{"formula": "beta-SV₃", "xc": "r2SCAN, with independent particles", "extinction coefficient k of the film at 193 nm": 1.81, "refractive index n of the film at 193 nm": 1.11, "film thickness required to reach an optical density of 3 at 193 nm [nm]": 62}
{"formula": "monoclinic Ca₂NdO₆Ta", "sg": "Pc", "case": "(11-3) facet", "xc": "r²SCAN", "γ_surf [J/m²]": 1.27}
{"formula": "rhombohedral GaInO₄Zn", "sg": "R3m", "xc": "Boltzmann equation in r2SCAN", "fractional contribution of intermode tunnelling to κph at T = 300 K from the phonon Boltzmann equation in r2SCAN [%]": 0.99, "max-to-min anisotropy ratio of the phonon thermal conductivity at 300 K from r²SCAN BTE calculations": 1.51, "worst-direction phonon thermal conductivity kph at 300 K (Boltzmann transport, r2SCAN) [W/m·K]": 16.74, "mean relative phonon linewidth at 300 K (BTE, r2SCAN) [%]": 1.37, "average lattice thermal conductivity at 300 K from the Boltzmann transport equation with r2SCAN [W/m·K]": 22.46}
{"formula": "tetragonal Ge₃PrRh", "sg": "I4mm", "case": "(101) facet", "xc": "r²SCAN", "γ_surf [J/m²]": 1.15}
{"formula": "orthorhombic O₅SiV₂", "sg": "Fddd", "xc": "r2SCAN+U", "remark": "without scattering by spins", "κL along a at 300 K (BTE, r2SCAN+U) [W/m·K]": 16.96, "r2SCAN+U phonon thermal conductivity in the b direction at 300 K from the Boltzmann transport equation [W/m·K]": 15.78, "lattice thermal conductivity along the c axis at 300 K (BTE, r2SCAN+U) [W/m·K]": 6.87, "maximum directional κL at 300 K from the r2SCAN+U phonon Boltzmann transport equation [W/m·K]": 16.96, "directionally averaged isotopically pure lattice thermal conductivity κ_lat at 300 K from the Boltzmann transport equation with r²SCAN+U [W/m·K]": 13.22}
{"formula": "Cu2CdSnTe2S2", "sg": "Fmm2", "xc": "HSE06", "calculated minimum vertical gap between the valence and conduction bands [eV]": 0.56}
{"formula": "orthorhombic Se₄Sn₂Zr", "sg": "Pbam", "case": "(010) facet", "xc": "r2SCAN+rVV10", "γ_surf [J/m²]": 0.20}
{"formula": "orthorhombic Cu₃NbSe₂Te₂", "sg": "Cmm2", "xc": "r2SCAN+rVV10", "magnetization M [μ_B/atom]": 0.00}
{"formula": "monoclinic GeN₄SiZn₂", "sg": "P2₁", "xc": "a photodiode's simulation (drift-diffusion, with HSE06's gap and AMSET on r2SCAN's bands)", "remark": "for evenly absorbed light, since the calculation absorbs none", "photodiode cut-off frequency [GHz]": 28.69, "J_sat [A/cm²]": 9837.1}
{"formula": "Sr2Al7Ge", "sg": "P4mm", "xc": "r²SCAN", "atomic volume [A^3/atom]": 22.0}
{"formula": "orthorhombic BaPd₂Sn", "sg": "Pnma", "xc": "r2SCAN+rVV10", "formation energy [eV per atom]": -0.73}
{"formula": "orthorhombic AsNi₆Si", "sg": "Cmcm", "case": "(111) facet, no spin", "xc": "r²SCAN", "work function φ [eV]": 4.93}